We ran HSE06 on r²SCAN geometries on an O atom (bonded to 2 In and 2 Zn; 3.54 Å from the defect) at an O vacancy (charge 0; the missing O was bonded to 2 In and 1 Zn; nearest metals In at 1.6 Å, In at 1.7 Å, Zn at 2.2 Å, Ga at 3.2 Å and Zn at 3.3 Å) in reduced-density amorphous InGaZnO4 (ρ = 5.24 g cm⁻³) (remark: such values missed their lab check; a learned potential made the glass) and found that its ¹⁷O quadrupolar coupling constant C_Q is -1.98 MHz.